First-principles data

Cl diffusion in bulk bcc W
functional: DFT (PBEsol)
remark: the same calculation in r2SCAN missed its lab check
migration barrier of the pair of substitutional Cl and a vacancy on W sites: 2.60 eV
migration barrier of the Cl interstitial or interstitialcy: 0.08 eV